Calculated properties

crystal	space group	system	method	remark	result
monoclinic ordered PtS0.75Se0.75Te0.5	Pm	under uniaxial strain of +1.6% in the [010] direction, other dimensions fixed	PBE	doubtful	density of states within about 0.4 eV of the Fermi energy 0.231 states/eV per atom
orthorhombic W3Hf5Si6Ge2	Pmm2	under uniaxial strain of +2.4% in the [010] direction, other dimensions fixed	PBEsol	-	density of states within about 0.4 eV of the Fermi energy 0.443 states/eV per atom; ΔE vs. the undeformed cell 7.805 meV per atom; tension-positive uniaxial stress 6.353 GPa
Ti3Mo3Co7	R3m	-	PBEsol	-	density of states within about 0.4 eV of the Fermi energy 1.207 states/eV per atom
YTiZr2	P3m1	-	PBE	-	density of states within about 0.4 eV of the Fermi energy 1.328 states/eV per atom
trigonal ordered Sn1.5Ge0.5C	P3m1	-	PBE	-	density of states within about 0.4 eV of the Fermi energy 0.194 states/eV per atom
orthorhombic MnFe2Pd4Ni5	Pmm2	-	PBEsol	-	density of states within about 0.4 eV of the Fermi energy 0.830 states/eV per atom; spin polarisation near the Fermi level -41.64 %; largest on-site spin moment 3.436 μB
HfZr3N4	P-6m2	-	LDA	-	density of states within about 0.4 eV of the Fermi energy 0.263 states/eV per atom
monoclinic FeNiO2	C2/m	-1% biaxial strain parallel to (100)	PBE	doubtful	density of states within about 0.4 eV of the Fermi energy 0.690 states/eV per atom
orthorhombic Hf2ZrTaO8	Pmm2	-	PBEsol	doubtful	density of states within about 0.4 eV of the Fermi energy 0.290 states/eV per atom
W2TiMoSe8	Pmm2	-	PBE	-	density of states within about 0.4 eV of the Fermi energy 0.294 states/eV per atom
TiPt3S6Se2	P3m1	-	GFN1-xTB (tight binding)	-	density of states within about 0.4 eV of the Fermi energy 0.621 states/eV per atom
Rh5B4	P63/mmc	at 4 GPa	LAK	-	density of states within about 0.4 eV of the Fermi energy 0.301 states/eV per atom